Calculated properties

Si(100)-(2×1), with one H on each dimer atom, Cl atom (in ClOS; bonded to S) of reacted SOCl2 (split into ClOS (on Si) and Cl (on Si)), coverage 0.85 per nm² by r2SCAN ΔSCF on r2SCAN+rVV10 geometries (remark: not checked against measurements; other products may be lower; less sure, as electrons probably drifted into a level that the hole pulls down) => core-level Cl 2p3/2 binding-energy shift (relative to Cl bonded to S in gaseous SOCl2) -1.98 eV, final-state (screening) part of the Cl 2p3/2 shift (relative to Cl bonded to S in gaseous SOCl2) -1.53 eV
amorphous In-Ga-Zn oxide (In:Ga:Zn = 5:1:3), In atom (neighbours O at 2.11, 2.14, 2.19, 2.19, 2.23 and 2.35 Å; nearest metal Ga at 3.03 Å), defect-free, quenched sample 1 by HSE06 ΔSCF on r2SCAN geometries (remark: not checked against measurements; a learned potential made the glass) => core-level In 3d binding-energy shift (relative to its element's mean in the defect-free film) -0.10 eV
gas-phase dissociative electron attachment e⁻ + toluene → C7H7⁻ (SMILES Cc1[c]cccc1) + H by PBE0-D3(BJ)//ωB97X-D3(BJ) (remark: not checked against measurements) => thermochemical threshold energy at 0 K 3.72 eV
Ru(0001) (clean surface), reaction RuCpEt(CO)2 → Ru(C5H5)Et(CO)* + CO* (RuCpEt(CO)2 = dicarbonyl(cyclopentadienyl)(ethyl)ruthenium) at a full inhibitor layer of (dimethylamino)trimethylsilane (bound by SiMe3(NMe2) → SiC5H14N* + ½ H2; 1.9 per nm²), less one molecule per cell,, at a gas pressure of 10 Pa, in a 1.57 nm² simulation cell by transition-state theory on rev-vdW-DF2//r2SCAN+rVV10 (remark: not checked against measurements; the product can fall back, so it assumes a further step that takes 1 s; with estimated vibrations) => log10 of the net rate per site in s⁻¹, ignoring competing reactions (150 °C) 0.4, log10 of the net rate per site in s⁻¹, ignoring competing reactions (250 °C) 0.6, log10 of the net rate per site in s⁻¹, ignoring competing reactions (350 °C) 0.7
first intermediate in the aqueous cleavage of the W-O bond of WO2(OH)-OWO2OH (a cluster model of WO3) by acetic acid, 3 further explicit waters, etchant at 1 mol/L, a path on which the metal first binds the new group; at this point: with the bond whole and a new group other than water on the metal by B3LYP-D4/C-PCM => W-O distance (bond to the leaving group) 1.982 Å
gas-phase reaction HfI4 + HOSiH2OSiH2OH → Hf(OSiH2OSiH2OH)I3 + HI, path: proton relay through the neighboring OH; second reactant: a molecular model of a pair of neighbouring silanols; surface modeled: silica by ωB97M-V//ωB97X-D3(BJ) => Eckart tunneling factor at the highest transition state (100 °C) 1, Eckart tunneling factor at the highest transition state (200 °C) 1, Eckart tunneling factor at the highest transition state (300 °C) 1, Eckart tunneling factor at the highest transition state (400 °C) 1
Mo(110) (clean surface), reaction Mo(PhEt)2 → C16H19Mo* + H* (by C-H scission; Mo(PhEt)2 = bis(ethylbenzene)molybdenum) at a full inhibitor layer of 3-hexyne (bound by hexyne → C6H9* + ½ H2; 3.3 per nm²), at a gas pressure of 10 Pa, in a 1.54 nm² simulation cell by transition-state theory on r2SCAN+rVV10 (remark: not checked against measurements; a structure isn't fully relaxed; assumes that the H is carried off; with estimated vibrations) => log10 of the net rate per site in s⁻¹, ignoring competing reactions (150 °C) -14.6, log10 of the net rate per site in s⁻¹, ignoring competing reactions (250 °C) -12.2, log10 of the net rate per site in s⁻¹, ignoring competing reactions (350 °C) -10.6
tantalum disilicide in No. 180, Ti_Si defect by PBEsol on r2SCAN geometries (remark: not checked against measurements) => solution energy (against bulk Ti and bulk Si) 1.10 eV
amorphous In-Ga-Zn-O (In:Ga:Zn = 2:1:1), In atom (bonded to 6 O; 3.76 Å from the defect) at interstitial H (charge -1; as H on metal; nearest metals In at 1.7 Å, Zn at 2.3 Å, Ga at 3.0 Å, In at 3.4 Å and In at 3.4 Å) by LAK on r2SCAN geometries (remark: such values missed their lab check, which had only other elements; a learned potential made the glass; usually not the lowest form at this charge) => quadrupole coupling C_Q of ¹¹⁵In -268 MHz
amorphous In-Ga-Zn-O (In:Ga:Zn = 1:1:4), Zn atom (bonded to 4 O; 3.50 Å from the defect) at an O vacancy (charge 0; the missing O was bonded to 1 In, 1 Ga and 1 Zn; nearest metals Ga at 1.4 Å, Zn at 1.5 Å, In at 2.8 Å, Ga at 3.3 Å and Zn at 3.5 Å) by HSE06 on r2SCAN geometries (remark: such values missed their lab check; a learned potential made the glass; the sign means little, as η is near 1) => quadrupole coupling C_Q of ⁶⁷Zn -17.5 MHz
AlH(OH)(g) dissociating to AlH(g) and OH(g) by CCSD(T)//ωB97X-D3(BJ) (remark: not checked against measurements) => bond dissociation energy at 0 K 4.02 eV
amorphous In-Ga-Zn-O (In:Ga:Zn = 2:1:3), Zn atom (bonded to 4 O; 2.93 Å from the defect) at interstitial H (charge +1; as a hydroxyl; nearest metals Zn at 2.3 Å, Zn at 2.3 Å, Zn at 2.7 Å, Zn at 2.7 Å and Ga at 2.8 Å) by HSE06 on r2SCAN geometries (remark: such values missed their lab check; a learned potential made the glass) => quadrupole coupling C_Q of ⁶⁷Zn -24.2 MHz
CO* on ScSi(010) (Sc/Si termination, cell with c < a < b) by RPBE//rev-vdW-DF2 (remark: the same calculation in rev-vdW-DF2 missed its lab check on binding energies; the program warned about an electronic state) => harmonic free energy of adsorption at 10 Pa (200 °C) 0.02 eV, harmonic free energy of adsorption at 10 Pa (300 °C) 0.26 eV, harmonic free energy of adsorption at 10 Pa (400 °C) 0.50 eV
beta-Si3N4 in P63/m, Cd on Si's site, net spin 2 μB at charge 0 and 1 μB at charge -1 by HSE06 + one-dimensional multiphonon theory (remark: the spin is unsure; from an extrapolated curve; near or past the s-wave limit, so it only shows fast capture; such values missed their lab check badly, and real capture can be far faster) => direct multiphonon capture cross-section at 300 K (hole capture at charge -1) 1.4e-12 cm², direct multiphonon capture cross-section at 150 K (hole capture at charge -1) 2.8e-12 cm², direct multiphonon capture cross-section at 450 K (hole capture at charge -1) 9.7e-13 cm², direct multiphonon capture coefficient at 300 K (hole capture at charge -1) 1.6e-05 cm³/s, activation energy of the capture cross-section near 300 K (hole capture at charge -1) -0.02 eV
aqueous etch step in which HF and H3O⁺ together break the Si-O bond of the Ga-silicate cluster Si(OH)3-OGa(OH)2(H2O), 1 M pre-complexed etchant, +3 explicit H2O, associative route by PBE0-D3(BJ)/SMD//B3LYP-D4 (remark: this method missed its lab check; in ωB97M-V/SMD it lies below a neighboring minimum, so is no barrier from that side; includes the metal's uptake of water; the metal may hold too few waters; forms with a further bridge, which can be much lower, were left out) => Gibbs energy of the fourth transition state relative to the separated reactants (H transfer, 25 °C) -2.6 kJ/mol
gas-phase abstraction from ZrCl4 by atomic hydrogen to form ZrCl3 and HCl by CCSD(T)//ωB97X-D3(BJ) (remark: the same calculation in ωB97M-V missed its lab check on transition metals' reaction enthalpies) => reaction enthalpy at 298 K 45.5 kJ/mol
AlIr in No. 221, O_i defect, most favorable position, O surrounded by 2 Al and 2 Ir atoms, with respect to O in gaseous O2 by r2SCAN+rVV10 on rescaled r2SCAN geometries (remark: not checked against measurements; the real crystal is probably full of vacancies, unlike this ideal one) => solution energy (without zero-point energy) 0.99 eV, solution energy (with zero-point energy from r2SCAN) 1.05 eV
amorphous In-Ga-Zn oxide (In:Ga:Zn = 2:2:1), O atom (bonded to 2 In, 1 Ga and 1 Zn; to 1 In, 1 Ga and 1 Zn without the defect; 3.89 Å from the defect) at interstitial H (charge -1; as a hydroxyl; nearest metals Ga at 2.5 Å, In at 2.7 Å, Ga at 3.2 Å, In at 3.2 Å and Ga at 3.5 Å) by HSE06 on r2SCAN geometries (remark: such values missed their lab check; a learned potential made the glass; it may ionize in a larger cell; metals trap two of the electrons, and in HSE06 such forms are almost never as stable as charge +1; includes a lasting rearrangement of the glass) => quadrupole coupling C_Q of ¹⁷O 3.53 MHz
YSi in Cmcm by RPBE (remark: not checked against measurements) => Schottky defect formation energy per formula unit (defects far apart) 3.85 eV, antisite pair formation energy (defects far apart) 6.96 eV, Y Frenkel pair formation energy (defects far apart) 8.34 eV, Si Frenkel pair formation energy (defects far apart) 4.86 eV
barium difluoride(110) slab in No. 225, fluorite-type structure, 15.3 Å slab, with a stepped cut in a cell of 4.38 × 12.39 Å, for the outermost F atom by r2SCAN => Bader charge -0.87 e, shortest F-Ba distance 2.649 Å
4H-carborundum in No. 186, Al_i defect by r2SCAN with HSE06 band edges (remark: a lower state may be missing; such peaks were too low in GaN) => emission peak if radiative (hole capture at charge +1) 1.55 eV
magnesium monoxide, (H_i–H_i) defect complex, charge +1, spin 1/2, about D2h symmetry, nucleus: H with 1 O at 1.11 Å, 1 H at 1.27 Å and 2 Mg at 1.91 Å, part of the defect, 1.11 Å from the atom with the most spin, mean of 2 alike by HSE06 (remark: this charge is never the stable one) => isotropic ¹H hyperfine coupling a 126 MHz, axial ¹H hyperfine coupling b (A∥ = a + 2b) 43.3 MHz, net spin on the atom (in its Voronoi cell) 0.201 electrons, net s spin on the atom (in its PAW sphere) 0.035 electrons, net p spin on the atom (in its PAW sphere) 0.032 electrons
surface decomposition of CH3C* to CH2C* + H* on the Si termination of NbSi2(10-12) by r2SCAN+rVV10//rev-vdW-DF2 (remark: not checked against measurements) => reaction energy (each species adsorbed separately) 0.04 eV
gaseous IrS2⁻, singlet, anion of: iridium disulfide by ωB97X-D3(BJ) => Ir-S distance (center to ligand) 2.070 Å, S-Ir-S angle 158 degrees
the gas-phase ion-pair formation e⁻ + CF3CH2 → CF3CH⁺ (rearranged) + H⁻ + e⁻, parent molecule: 2,2,2-trifluoroethyl radical by PBE0-D3(BJ)//ωB97X-D3(BJ) (remark: not checked against measurements) => thermochemical threshold energy at 0 K 11.67 eV
amorphous InGaZnO4 quenched at 3 K/ps, O atom (bonded to 2 Ga and 1 Zn at 1.82 to 1.95 Å), pristine structure from quench run 7 by r2SCAN (remark: such values missed their lab check; a learned potential made the glass) => quadrupole coupling C_Q of ¹⁷O 4.77 MHz, field-gradient asymmetry η 0.10
adsorbed Co(CH3C(O)CHC(CH2)O) on Co(0001) by optB88-vdW//rev-vdW-DF2 (remark: the same calculation in rev-vdW-DF2 missed its lab check) => formation energy (against Co(s), CH4(g), H2O(g) and H2(g)) 5.05 eV
NiSrSi3 in No. 107, cell and coordinates from the r²SCAN meta-GGA by r2SCAN => ballistic conductance per area (across the (001) plane) 0.348 ×10¹⁵ S/m², ballistic conductance per area (across the (100) plane) 0.527 ×10¹⁵ S/m², ballistic conductance per area (across the (110) plane) 0.539 ×10¹⁵ S/m², ballistic conductance per area (across the (101) plane) 0.513 ×10¹⁵ S/m², ballistic conductance per area (across the (111) plane) 0.531 ×10¹⁵ S/m²
amorphous ternary oxide containing gallium and zinc in a mole ratio of 5 to 1, O atom (bonded to 2 Ga and 1 Zn; 3.87 Å from the defect) at interstitial H (charge -1; as a hydroxyl; nearest metals Ga at 2.3 Å, Zn at 2.8 Å, Ga at 3.0 Å, Ga at 3.1 Å and Ga at 3.1 Å) by LAK on r2SCAN geometries (remark: such values missed their lab check; a learned potential made the glass; metals trap two of the electrons, and in HSE06 such forms are almost never as stable as charge +1) => quadrupole coupling C_Q of ¹⁷O 5.41 MHz
the reaction Al(CH3)2(Cp)* → Al(CH3)2* + (Cp)* on Al-terminated RuAl(100) by rev-vdW-DF2 (remark: this method missed its lab check) => activation barrier from the adsorbed reactant 0.19 eV, energy of the transition state relative to the gas-phase reactant -1.43 eV
a free-standing (110) film of 2 cation layers cut from non-polar orthorhombic (Pbcn) ZrO2, indexed on a 5.0 × 5.6 × 5.2 Å cell, bare, held to its symmetry by r2SCAN+rVV10 (remark: not checked against measurements; keeps its phase only while its symmetry is held; rough) => energy of a triplet state above the singlet 4.7 eV
an isolated pair of neutral N and Hg atoms, lowest electronic state found by scalar-relativistic r2SCAN => energy of the next electron configuration found above the lowest (0.5 Å apart) 0.49 eV, energy of the next electron configuration found above the lowest (1.6 Å apart) 0.61 eV, energy of the next electron configuration found above the lowest (1.8 Å apart) 0.20 eV, energy of the next electron configuration found above the lowest (2 Å apart) 0.86 eV